Nb$_{2}$O$_{5}$, neutral Nb vacancy (5-fold site) in a sheet, 28-atom host supercell, O-rich regime / DFT-r2SCAN / E$_{form}$ 4.9 eV
AlIr (space group P3m1, No. 156), neutral Ir vacancy (site 1 of 4), -3% biaxial (0001) strain, 32-atom supercell, Ir-rich conditions / DFT-PBE / E$_{form}$ 1.2 eV
mullite-type Al$_{4}$Bi$_{2}$O$_{9}$, neutral O vacancy (site 3 of 4), 30-atom host supercell, chemical potentials taken from the elemental phases / DFT-PBE / E$_{form}$ 4.7 eV
SSeZn$_{2}$ (space group C222, No. 21), neutral Se vacancy, +0.75% biaxial strain in the (110) plane (cubic {100}), 32-atom supercell, referenced to the pure elements / DFT-PBE / E$_{form}$ 3.3 eV
NiS (space group P-3m1), neutral Ni vacancy, 36-atom cell, Ni-rich / DFT-r2SCAN / E$_{form}$ 0.1 eV
SSe$_{3}$W$_{2}$ (space group P3m1, No. 156), neutral W vacancy (next to 3 S and 3 Se), 24-atom host supercell, chemical potentials taken from the elemental phases / DFT (LDA) (remark: doubtful: it includes the strain energy of another functional's geometry) / E$_{form}$ 5.5 eV
C$_{2}$NbW (space group P$\bar{6}$m2, No. 187), neutral W on the Nb site, 32-atom host supercell, chemical potentials taken from the elemental phases / DFT-PBEsol / E$_{form}$ 1.4 eV
Al$_{2}$As$_{3}$Ga (space group P3m1, No. 156), neutral Ga on the Al site (site 3 of 4), 36-atom host supercell, chemical potentials taken from the elemental phases / DFT-PBE (remark: doubtful) / E$_{form}$ 0.3 eV
Mg2TiGeO6 (space group R3), neutral Mg vacancy (site 2 of 2), 40-atom cell, from the pure elements / DFT-r2SCAN / E$_{form}$ 9.7 eV
Ge$_{2}$PbSi (space group R3m, No. 160), neutral Ge vacancy (next to 3 Pb and 1 Si), 28-atom host supercell, chemical potentials taken from the elemental phases / MS2 (remark: doubtful: it includes the strain energy of another functional's geometry) / E$_{form}$ 0.1 eV
Sb$_{2}$Se$_{2}$Te (space group R$\bar{3}$m, No. 166), neutral Se on the Te site, 35-atom host supercell, chemical potentials taken from the elemental phases / PET-OMat-S (machine-learned potential) (remark: doubtful: it includes the strain energy of another functional's geometry) / E$_{form}$ -0.5 eV
AlGaN$_{2}$ (space group P3m1, No. 156), neutral Al on the Ga site (site 1 of 3), 48-atom host supercell, chemical potentials taken from the elemental phases / DFT-PBE / E$_{form}$ -1.9 eV
GeSiO4 (space group Cmmm), neutral O interstitial, under +2% of biaxial strain in the (001) plane ({001} on the underlying tetragonal axes), 24-atom cell, from the pure elements / DFT-PBE (remark: doubtful: it includes the strain energy of another functional's geometry) / E$_{form}$ 4.0 eV
AlCu$_{2}$Ni (space group F$\bar{4}$3m, No. 216), neutral Ni vacancy, 32-atom host supercell, chemical potentials taken from the elemental phases / DFT-PBEsol / E$_{form}$ 0.9 eV
Al$_{2}$CHf$_{6}$N (space group C2/m, No. 12), neutral Al on the Hf site (next to 1 C and 1 N), 30-atom host supercell, chemical potentials taken from the elemental phases / DFT-PBE (remark: doubtful: it includes the strain energy of another functional's geometry) / E$_{form}$ 1.5 eV
AlCNbTi (space group P$\bar{3}$m1, No. 164), neutral Nb on the Ti site, 32-atom host supercell, chemical potentials taken from the elemental phases / revPBE (remark: doubtful: it includes the strain energy of another functional's geometry) / E$_{form}$ 0.2 eV
GaTh (space group Pnma, No. 62), neutral N interstitial, 32-atom host supercell, Ga-rich regime / r²SCAN+rVV10 / E$_{form}$ -2.5 eV
Al (space group Fm-3m), neutral O interstitial, 27-atom cell, from the pure elements / SevenNet-0 (machine-learned potential) / E$_{form}$ -3.5 eV
AlAsGa$_{2}$N$_{2}$ (space group P3m1, No. 156), neutral As vacancy, 24-atom host supercell, chemical potentials taken from the elemental phases / PET-OMat-S (machine-learned potential) / E$_{form}$ -0.6 eV
AgAs$_{4}$Cu$_{3}$S$_{4}$ (space group Pm, No. 6), neutral As vacancy (site 2 of 4), 24-atom host supercell, chemical potentials taken from the elemental phases / DFT-PBE (remark: doubtful: it includes the strain energy of another functional's geometry) / E$_{form}$ 0.9 eV
Al2AsSb (space group R3m), neutral Al-on-Sb antisite, 28-atom cell, from the pure elements / LAK (remark: doubtful: it includes the strain energy of another functional's geometry) / E$_{form}$ 2.7 eV
Nb$_{3}$P$_{4}$Ta (space group P1, No. 1), neutral P self-interstitial, 24-atom host supercell, chemical potentials taken from the elemental phases / MACE-MPA-0 (machine-learned potential) / E$_{form}$ 2.3 eV
Ti2Cd (space group I4/mmm), neutral Ti vacancy, 27-atom cell, Ti-rich / PET-OMAD-S (machine-learned potential) / E$_{form}$ 2.5 eV
Al2CTe (space group R3m), neutral C vacancy, 28-atom cell, from the pure elements / PBE+D3(BJ) (remark: doubtful) / E$_{form}$ 0.9 eV